[DFT (PBE)] Li4SSe in R-3m: unit-cell parameter a = 4.156 Å, c-axis length = 20.34 Å
[DFT (PBE)] ordered PbS0.4Se0.6 in C2/m: unit-cell parameter a = 14.38 Å, lattice constant b = 4.339 Å, c-axis length = 10.63 Å